Simulation summary

tetragonal MnNaSb (P4/nmm) by a test of r2SCAN+rVV10's magnetic order (no splitting calculated) => HSE06 mean altermagnetic band splitting 0.000 eV
KFe2TcS4 (Cm) by a test of r2SCAN+rVV10's magnetic order (no splitting calculated) => HSE06 mean altermagnetic band splitting 0.000 eV
orthorhombic FeMnNiCl6 (Pnn2) by a study of an altermagnet's splitting in HSE06 (with r2SCAN's k-mesh correction) (remark: from a coarse k-mesh) => HSE06 mean altermagnetic band splitting 0.094 eV
WO2 (P42/mnm) by a test of r2SCAN+U's magnetic order (no splitting calculated) => HSE06 mean altermagnetic band splitting 0.000 eV